Computed values

[DFT (PBE)] cubic SnPb [No. 225] (remark: doubtful): mean carrier speed at the Fermi energy = 14.26 10⁵ m/s